Calculations on rock-salt cadmium oxide with HSE06 yield an average DOS within approximately ±0.4 eV of the Fermi level of 0.009 states/eV per atom.

Calculations on VCo3Ga2 (P4/mmm) with TM yield a calculated E_gap of 0.00 eV.

Calculations on a (10-10)-oriented surface of Mg4NiAu2 (R-3m) (5.2 Å film) with vdW-DF-cx yield an average DOS within approximately ±0.2 eV of the Fermi level of 0.464 states/eV per atom.

Calculations on the (110) surface of Cd2SeTe (I-42d) (8.9 Å film) with HSE06 yield a nearest-neighbor distance averaged over all atoms of 2.661 angstrom, an extent of the slab's atomic coordinates along the surface normal of 7.278 angstrom and a smallest interatomic separation of 2.591 angstrom.